DFT results

According to r²SCAN+D3(BJ)-ATM, monoclinic Sr2ZnO2Cl2 [C2/m, monoclinic] has a direction-averaged hole mass m_h (harmonic mean) of 2.339 mₑ.

At the WC level, Rb3GaF6 [P-1] (remark: doubtful) shows a direction-averaged hole mass m_h (harmonic mean) of 4.978 mₑ.

According to LDA, monoclinic Au3NbSe2STe [Cm, monoclinic] has a direction-averaged hole mass m_h (harmonic mean) of 0.414 mₑ and an Au3NbSe3Te–Au3NbS3Te mixing energy (R3m endmembers as reference) of -3.999 meV per atom.

At the r2SCAN level, orthorhombic InAsO4 [Cmmm, orthorhombic] shows a direction-averaged hole mass m_h (harmonic mean) of 1.514 mₑ, a polycrystalline shear modulus in the Voigt-Reuss-Hill approximation of 90.60 GPa, an isotropic Young's modulus in the Voigt–Reuss–Hill (VRH) scheme of 236.1 GPa, an isotropic Poisson ratio (VRH) of 0.303 and an isotropic aggregate V_P of 7.097 km/s.

At the LDA level, rhombohedral In3AlS6 (indium aluminum sulfide) [R3, rhombohedral] shows a direction-averaged hole mass m_h (harmonic mean) of 0.650 mₑ.

At the r2SCAN level, orthorhombic BaSrZnSb2 (barium strontium zinc antimonide) [Cmc21, orthorhombic] shows a direction-averaged hole mass m_h (harmonic mean) of 0.235 mₑ.

According to PBEsol, GaAl6As5P2 [R3m] has a direction-averaged hole mass m_h (harmonic mean) of 0.239 mₑ, a polycrystalline shear modulus in the Voigt-Reuss-Hill approximation of 41.85 GPa, an isotropic Young's modulus in the Voigt–Reuss–Hill (VRH) scheme of 106.0 GPa, an elastic constant C11 of 139.9 GPa and an elastic constant C12 of 48.23 GPa.

According to PBEsol, rhombohedral MgHgS2 (magnesium mercury sulfide) [R-3m, rhombohedral] has a direction-averaged hole mass m_h (harmonic mean) of 0.963 mₑ.

At the PBEsol level, Ca2NBr [R3m] (remark: doubtful) shows a direction-averaged hole mass m_h (harmonic mean) of 2.708 mₑ.

At the LDA level, RbLiSnCl6 [P312] (remark: doubtful) shows a direction-averaged hole mass m_h (harmonic mean) of 5.176 mₑ.

At the r2SCAN level, orthorhombic SnGe2SiO8 [Immm, orthorhombic] shows a direction-averaged hole mass m_h (harmonic mean) of 1.351 mₑ, a polycrystalline shear modulus in the Voigt-Reuss-Hill approximation of 130.8 GPa, an isotropic Young's modulus in the Voigt–Reuss–Hill (VRH) scheme of 332.4 GPa, an isotropic Poisson ratio (VRH) of 0.271 and an isotropic aggregate V_P of 8.316 km/s.

According to AM05, tetragonal Rb3KNa4S4 (rubidium potassium sodium sulfide) [I4mm, tetragonal] has a direction-averaged hole mass m_h (harmonic mean) of 1.420 mₑ and a KNaS–RbNaS mixing energy (P4/nmm endmembers as reference) of 1.926 meV per atom.

According to LDA, trigonal Sr2PbS3 (strontium lead sulfide) [P-3m1, trigonal] has a direction-averaged hole mass m_h (harmonic mean) of 0.450 mₑ.

According to mBJ, rhombohedral HfSn3S5Se3 [R3m, rhombohedral] has a direction-averaged hole mass m_h (harmonic mean) of 0.651 mₑ.

At the optB88-vdW level, monoclinic Na6H4IBr [C2/m, monoclinic] shows a direction-averaged hole mass m_h (harmonic mean) of 0.698 mₑ.

According to PBEsol, RbLuIn2I6 [R3] has a direction-averaged hole mass m_h (harmonic mean) of 0.680 mₑ, a polycrystalline shear modulus in the Voigt-Reuss-Hill approximation of 2.08 GPa, an isotropic Young's modulus in the Voigt–Reuss–Hill (VRH) scheme of 5.91 GPa, an elastic constant C11 of 16.41 GPa and an elastic constant C12 of 14.28 GPa.

According to rev-vdW-DF2, rhombohedral ZnGeTe2 [R3m, rhombohedral] has a direction-averaged hole mass m_h (harmonic mean) of 0.601 mₑ, a polycrystalline shear modulus in the Voigt-Reuss-Hill approximation of 18.75 GPa, an isotropic Young's modulus in the Voigt–Reuss–Hill (VRH) scheme of 48.45 GPa, an elastic constant C11 of 67.33 GPa and an elastic constant C12 of 28.44 GPa.

According to MS-PBEl, tetragonal MgK2ZnH4F2 [I4/mmm, tetragonal] has a direction-averaged hole mass m_h (harmonic mean) of 0.624 mₑ.

At the r2SCAN level, rhombohedral Mg2PH [R-3m, rhombohedral] (remark: doubtful) shows a direction-averaged hole mass m_h (harmonic mean) of 0.483 mₑ.

At the r2SCAN level, orthorhombic K2Li4PSb [Pmm2, orthorhombic] shows a direction-averaged hole mass m_h (harmonic mean) of 0.426 mₑ.

According to r²SCAN+D3(BJ)-ATM, monoclinic K2Al2Se3Te [C2, monoclinic] has a direction-averaged hole mass m_h (harmonic mean) of 0.773 mₑ.

According to HSE06, orthorhombic Sr3SiO [Imma, orthorhombic] has a direction-averaged hole mass m_h (harmonic mean) of 0.142 mₑ.

According to r2SCAN, monoclinic YIn2ScN4 (yttrium indium scandium nitride) [Pm, monoclinic] has a direction-averaged hole mass m_h (harmonic mean) of 1.544 mₑ.

At the PBEsol level, hexagonal SrCa2I6 (strontium calcium iodide) [P-6, hexagonal] (remark: doubtful) shows a direction-averaged hole mass m_h (harmonic mean) of 0.819 mₑ.